{"compound": "Sr2SiO4 (strontium orthosilicate)", "space_group": "Fd-3m", "method": "r2SCAN", "crystallographic density D_x [g/cm^3]": 4.54, "cohesive energy [eV atom⁻¹]": 5.72, "measured": "Sr2SiO4 (orthorhombic, Pnma): density 4.5 g/cm³ (298 K)"}
{"compound": "Ca3MgO4", "space_group": "C2/m", "system": "no spin", "method": "r2SCAN+U", "ΔE_f [eV atom⁻¹]": -3.1}
{"compound": "Gd2AlGe2", "space_group": "C2/c", "method": "r2SCAN", "maximum on-site magnetic moment [μB]": 7.20, "spontaneous magnetization [T]": 1.60, "magnitude of the spin polarisation P at the Fermi energy [%]": 15, "FM stabilisation energy against the most favourable competing order [meV per magnetic atom]": 17}
{"compound": "Sb", "space_group": "Im-3m", "method": "r2SCAN+rVV10", "net magnetic moment μ [Bohr magnetons per atom]": 0.0}
{"compound": "RbNiF3 (rubidium nickel fluoride)", "space_group": "P6_3/mmc", "method": "r2SCAN+U", "cell volume per atom [Å^3/atom]": 16}
{"compound": "Be2BO2N", "space_group": "P3m1", "method": "PBE", "cell volume per atom [Å^3/atom]": 7}
{"compound": "CrRe3B2", "space_group": "Pmc2_1", "method": "r2SCAN", "ΔE_f [eV atom⁻¹]": -0.3}
{"compound": "CaMgS2", "space_group": "R-3m", "method": "r2SCAN+rVV10", "ΔE_f [eV atom⁻¹]": -2.1}
{"compound": "MnB3", "space_group": "C2/m", "system": "no spin", "method": "r2SCAN", "crystallographic density D_x [g/cm^3]": 4.92, "cohesive energy [eV atom⁻¹]": 5.69, "total DOS at the Fermi energy [per eV per atom]": 0.184}
{"compound": "Ho3Pd4Si4", "space_group": "Immm", "method": "PBE", "remark": "4f levels left out", "theoretical band gap [eV]": 0.0}
{"compound": "HfP2O6F2", "space_group": "P-3m1", "method": "r2SCAN+D4", "crystallographic density D_x [g/cm^3]": 4.14, "signed distance to the hull of all other phases (positive above) [meV atom⁻¹]": -32}
{"compound": "Sc2Be3C3", "space_group": "P6_3/mmc", "method": "PBE", "crystallographic density D_x [g/cm^3]": 3.32, "signed distance to the hull of all other phases (positive above) [meV atom⁻¹]": -30, "cohesive energy [eV atom⁻¹]": 5.79, "total DOS at the Fermi energy [per eV per atom]": 0.05}
{"compound": "GaMoI2Br4", "space_group": "Pmma", "method": "r2SCAN+U+rVV10", "maximum on-site magnetic moment [μB]": 2.25, "spontaneous magnetization [T]": 0.00, "FM stabilisation energy against the most favourable competing order [meV per magnetic atom]": -173}
{"compound": "Rb2Mn5O10", "space_group": "C2/m", "method": "r2SCAN", "theoretical smallest direct gap [eV]": 0.88}
{"compound": "Li3TaS4", "space_group": "I-42m", "method": "HSE06", "theoretical band gap [eV]": 3.8}
{"compound": "Ac3NS3", "space_group": "Pmmn", "method": "HSE06", "theoretical band gap [eV]": 2.3}